C (Fd-3m), vacancy of C next to interstitial H, charge 0, spin 3/2, about C3v symmetry, nucleus: C with 4 C at 1.54 Å, 2.52 Å from the atom with the most spin, mean of 3 alike, the lower in isotropic coupling's size of 2 such / PBEsol on HSE06 geometries (remark: a state with opposed spins is lower; not HSE06's ground state) / ¹³C isotropic hyperfine parameter a$_{iso}$ 3.26 MHz / dipolar part of the ¹³C hyperfine interaction, (A∥ − A$_{iso}$)/2 -0.35 MHz / atomic spin population (Voronoi partitioning) 0.014 electrons
4H-silicon carbide (P6$_{3}$mc, #186), N interstitial (N$_{\mathrm{i}}$), 4H polytype, charge +2, spin 1/2, about Cs symmetry, nucleus: C with 4 Si at 1.83 to 1.90 Å, 2.71 Å from the atom with the most spin, mean of 2 alike / DD-PBE0 on HSE06 geometries / ¹³C isotropic hyperfine parameter a$_{iso}$ 8.54 MHz / dipolar part of the ¹³C hyperfine interaction, (A∥ − A$_{iso}$)/2 2.17 MHz / atomic spin population (Voronoi partitioning) 0.017 electrons